Computed values

1. orthorhombic BaCa2Zr2O7 (Imm2): r2SCAN meta-GGA isochoric specific heat at 298 K 0.476 J/(g K)